Calculated properties

PBEsol run on RuCo2Hf3B3 (Amm2) finished: energy of mixing from HfRuB and HfCoB in the P-62m structure = 9.309 meV/atom